{"compound": "4H-SiC", "system": "Pd_C center, 4H polytype, hexagonal (h) C site, charge +2, no free-carrier scattering, averaged over directions", "method": "r2SCAN + T-matrix and Boltzmann transport", "remark": "this method missed its lab check on dopants that give free carriers; the defect's scattering is probably a little low", "threshold defect concentration (lowering the lattice thermal conductivity at 300 K by 10%) [cm⁻³]": 2.2e+18, "threshold defect concentration (lowering the lattice thermal conductivity at 300 K by 50%) [cm⁻³]": 4.9e+19}
{"compound": "wurtzite ZnO", "space_group": "P63mc", "system": "P on O's site, charge -1, no free-carrier scattering, averaged over directions", "method": "PBEsol (partly with r2SCAN force constants) + T-matrix and Boltzmann transport", "remark": "the same calculation in r2SCAN missed its lab check on dopants that give free carriers; the defect's scattering is probably a little low; the change in the bonds probably reaches beyond the atoms calculated", "threshold defect concentration (lowering the lattice thermal conductivity at 300 K by 10%) [cm⁻³]": 1.8e+19, "threshold defect concentration (lowering the lattice thermal conductivity at 300 K by 50%) [cm⁻³]": 3.1e+20}
{"compound": "diamond-cubic Ge", "space_group": "No. 227", "system": "B_Ge center, charge -1, no free-carrier scattering", "method": "r2SCAN + T-matrix and Boltzmann transport", "remark": "this method missed its lab check on dopants that give free carriers", "threshold defect concentration (lowering the lattice thermal conductivity at 300 K by 10%) [cm⁻³]": 3.4e+19, "threshold defect concentration (lowering the lattice thermal conductivity at 300 K by 50%) [cm⁻³]": 6.6e+20}
{"compound": "beta-Ga2O3", "system": "Li_i center, charge +1, no free-carrier scattering, averaged over directions", "method": "r2SCAN + T-matrix and Boltzmann transport", "remark": "this method missed its lab check on dopants that give free carriers; the defect's scattering is probably a little low", "threshold defect concentration (lowering the lattice thermal conductivity at 300 K by 10%) [cm⁻³]": 7e+19}
{"compound": "ZnInGaO4", "space_group": "R3m", "system": "vacancy on Ga's site, ordered model, charge -3, no free-carrier scattering, averaged over directions", "method": "r2SCAN + T-matrix and Boltzmann transport", "remark": "this method missed its lab check on dopants that give free carriers; the defect's scattering is probably a little low; the real, disordered material conducts heat much less well; a lower structure may have been missed; this charge state may not be the stable one", "threshold defect concentration (lowering the lattice thermal conductivity at 300 K by 10%) [cm⁻³]": 1.9e+19, "threshold defect concentration (lowering the lattice thermal conductivity at 300 K by 50%) [cm⁻³]": 3.2e+20}
{"compound": "monoclinic HfO2", "space_group": "P21/c", "system": "C on Hf's site, neutral, C relaxed off the site, like an interstitial beside a vacancy, averaged over directions", "method": "r2SCAN + T-matrix and Boltzmann transport", "remark": "this method missed its lab check; the host's anharmonic force constants fit less well than usual", "threshold defect concentration (lowering the lattice thermal conductivity at 300 K by 10%) [cm⁻³]": 2.4e+19, "threshold defect concentration (lowering the lattice thermal conductivity at 300 K by 50%) [cm⁻³]": 3.5e+20}
{"compound": "diamond cubic Si", "space_group": "Fd-3m", "system": "S on Si's site, charge +2, no free-carrier scattering", "method": "PBEsol (partly with r2SCAN force constants) + T-matrix and Boltzmann transport", "remark": "the same calculation in r2SCAN missed its lab check on dopants that give free carriers; from a small supercell, whose images affect the defect strongly", "threshold defect concentration (lowering the lattice thermal conductivity at 300 K by 10%) [cm⁻³]": 4.3e+19, "threshold defect concentration (lowering the lattice thermal conductivity at 300 K by 50%) [cm⁻³]": 7.4e+20}
{"compound": "zinc-blende BAs", "system": "Li_i center, charge +1, no free-carrier scattering", "method": "PBEsol (partly with r2SCAN force constants) + T-matrix and Boltzmann transport", "remark": "the same calculation in r2SCAN missed its lab check on dopants that give free carriers", "threshold defect concentration (lowering the lattice thermal conductivity at 300 K by 10%) [cm⁻³]": 1.8e+18, "threshold defect concentration (lowering the lattice thermal conductivity at 300 K by 50%) [cm⁻³]": 2.1e+19}
{"compound": "zinc-blende GeSi", "space_group": "No. 216", "system": "B_i center, ordered model, charge +1, no free-carrier scattering", "method": "r2SCAN + T-matrix and Boltzmann transport", "remark": "this method missed its lab check on dopants that give free carriers; the real, disordered material conducts heat much less well", "threshold defect concentration (lowering the lattice thermal conductivity at 300 K by 10%) [cm⁻³]": 1.1e+19, "threshold defect concentration (lowering the lattice thermal conductivity at 300 K by 50%) [cm⁻³]": 2.4e+20}
{"compound": "zinc-blende BP", "system": "vacancy on P's site, charge +1, no free-carrier scattering", "method": "r2SCAN + T-matrix and Boltzmann transport", "remark": "this method missed its lab check on dopants that give free carriers; a lower structure may have been missed; this charge state may not be the stable one", "threshold defect concentration (lowering the lattice thermal conductivity at 300 K by 10%) [cm⁻³]": 2.5e+18, "threshold defect concentration (lowering the lattice thermal conductivity at 300 K by 50%) [cm⁻³]": 3.3e+19}
{"compound": "wurtzite AlN", "space_group": "No. 186", "system": "Pb_Al center, charge +1, no free-carrier scattering, averaged over directions", "method": "PBEsol (partly with r2SCAN force constants) + T-matrix and Boltzmann transport", "remark": "the same calculation in r2SCAN missed its lab check on dopants that give free carriers; the defect's scattering is probably a little low; from a small supercell, whose images affect the defect strongly", "threshold defect concentration (lowering the lattice thermal conductivity at 300 K by 10%) [cm⁻³]": 1.4e+18, "threshold defect concentration (lowering the lattice thermal conductivity at 300 K by 50%) [cm⁻³]": 4.1e+19}
{"compound": "zinc-blende GaSb", "space_group": "F-43m", "system": "P on Ga's site, neutral", "method": "HSE06 (partly with r2SCAN force constants) + T-matrix and Boltzmann transport", "remark": "the same calculation in r2SCAN missed its lab check; rough, as its electronic state depends on the k-points; the force constants are rough", "threshold defect concentration (lowering the lattice thermal conductivity at 300 K by 10%) [cm⁻³]": 6.6e+17, "threshold defect concentration (lowering the lattice thermal conductivity at 300 K by 50%) [cm⁻³]": 2.1e+19}
{"compound": "zinc-blende GaP", "system": "Zr_Ga center, charge +1, no free-carrier scattering", "method": "PBEsol (partly with r2SCAN force constants) + T-matrix and Boltzmann transport", "remark": "the same calculation in r2SCAN missed its lab check on dopants that give free carriers; the defect's scattering is probably a little low; from a small supercell, whose images affect the defect strongly", "threshold defect concentration (lowering the lattice thermal conductivity at 300 K by 10%) [cm⁻³]": 1.5e+18, "threshold defect concentration (lowering the lattice thermal conductivity at 300 K by 50%) [cm⁻³]": 3.2e+19}
{"compound": "rutile SnO2", "space_group": "P42/mnm", "system": "Ga on Sn's site, charge -1, no free-carrier scattering, averaged over directions", "method": "PBEsol (partly with r2SCAN force constants) + T-matrix and Boltzmann transport", "remark": "the same calculation in r2SCAN missed its lab check on dopants that give free carriers; the defect's scattering is probably a little low", "threshold defect concentration (lowering the lattice thermal conductivity at 300 K by 10%) [cm⁻³]": 1.3e+20}
{"compound": "wurtzite InN", "space_group": "No. 186", "system": "P_N center, neutral, averaged over directions", "method": "r2SCAN + T-matrix and Boltzmann transport", "remark": "this method missed its lab check", "threshold defect concentration (lowering the lattice thermal conductivity at 300 K by 10%) [cm⁻³]": 1.1e+19, "threshold defect concentration (lowering the lattice thermal conductivity at 300 K by 50%) [cm⁻³]": 1.7e+20}
{"compound": "beta-Si3N4", "space_group": "P63/m", "system": "As on Si's site, charge -1, As relaxed off the site, like an interstitial beside a vacancy, no free-carrier scattering, averaged over directions", "method": "r2SCAN + T-matrix and Boltzmann transport", "remark": "this method missed its lab check on dopants that give free carriers; the defect's scattering is probably a little low; may not be converged in the phonon mesh; this method makes the pure crystal's conductivity far too high; a defect's relative effect may be much too large", "threshold defect concentration (lowering the lattice thermal conductivity at 300 K by 10%) [cm⁻³]": 3.8e+18, "threshold defect concentration (lowering the lattice thermal conductivity at 300 K by 50%) [cm⁻³]": 5.6e+19}
{"compound": "zinc-blende AlP", "space_group": "No. 216", "system": "F_P center, neutral, F relaxed off the site, like an interstitial beside a vacancy", "method": "PBEsol (partly with r2SCAN force constants) + T-matrix and Boltzmann transport", "remark": "the same calculation in r2SCAN missed its lab check", "threshold defect concentration (lowering the lattice thermal conductivity at 300 K by 10%) [cm⁻³]": 3.9e+18, "threshold defect concentration (lowering the lattice thermal conductivity at 300 K by 50%) [cm⁻³]": 6.3e+19}
{"compound": "diamond (C)", "system": "O_C center, charge +1, 1 unpaired electron, no free-carrier scattering", "method": "HSE06 (partly with r2SCAN force constants) + T-matrix and Boltzmann transport", "remark": "the same calculation in r2SCAN missed its lab check on dopants that give free carriers; leaves out scattering by the defect's spin or reorientation; from a small supercell, whose images affect the defect strongly", "threshold defect concentration (lowering the lattice thermal conductivity at 300 K by 10%) [cm⁻³]": 3e+18, "threshold defect concentration (lowering the lattice thermal conductivity at 300 K by 50%) [cm⁻³]": 4.6e+19}
{"compound": "ZB InP", "system": "C_In center, charge +1, no free-carrier scattering", "method": "HSE06 (partly with r2SCAN force constants) + T-matrix and Boltzmann transport", "remark": "the same calculation in r2SCAN missed its lab check on dopants that give free carriers; the defect's scattering is probably a little low", "threshold defect concentration (lowering the lattice thermal conductivity at 300 K by 10%) [cm⁻³]": 3.5e+18, "threshold defect concentration (lowering the lattice thermal conductivity at 300 K by 50%) [cm⁻³]": 4.9e+19}
{"compound": "zinc-blende InAs", "space_group": "No. 216", "system": "vacancy on In's site, charge -3, no free-carrier scattering", "method": "r2SCAN + T-matrix and Boltzmann transport", "remark": "this method missed its lab check on dopants that give free carriers; the defect's scattering is probably a little low; the host's gap nearly or wholly closes in this functional; a lower structure may have been missed; this charge state may not be the stable one", "threshold defect concentration (lowering the lattice thermal conductivity at 300 K by 10%) [cm⁻³]": 3e+18, "threshold defect concentration (lowering the lattice thermal conductivity at 300 K by 50%) [cm⁻³]": 4.4e+19}
{"compound": "wurtzite GaN", "space_group": "P63mc", "system": "interstitial O, neutral, averaged over directions", "method": "HSE06 (partly with r2SCAN force constants) + T-matrix and Boltzmann transport", "remark": "the same calculation in r2SCAN missed its lab check", "threshold defect concentration (lowering the lattice thermal conductivity at 300 K by 10%) [cm⁻³]": 3.1e+18, "threshold defect concentration (lowering the lattice thermal conductivity at 300 K by 50%) [cm⁻³]": 5.5e+19}
{"compound": "α-Al2O3", "space_group": "No. 167", "system": "P_O center, charge -1, no free-carrier scattering, averaged over directions", "method": "PBEsol (partly with r2SCAN force constants) + T-matrix and Boltzmann transport", "remark": "the same calculation in r2SCAN missed its lab check on dopants that give free carriers; the defect's scattering is probably a little low", "threshold defect concentration (lowering the lattice thermal conductivity at 300 K by 10%) [cm⁻³]": 2.7e+19, "threshold defect concentration (lowering the lattice thermal conductivity at 300 K by 50%) [cm⁻³]": 4.4e+20}
{"compound": "cubic AlSb", "system": "Si_Sb center, charge -1, no free-carrier scattering", "method": "PBEsol (partly with r2SCAN force constants) + T-matrix and Boltzmann transport", "remark": "the same calculation in r2SCAN missed its lab check on dopants that give free carriers; the defect's scattering is probably a little low", "threshold defect concentration (lowering the lattice thermal conductivity at 300 K by 10%) [cm⁻³]": 1.4e+19, "threshold defect concentration (lowering the lattice thermal conductivity at 300 K by 50%) [cm⁻³]": 2.4e+20}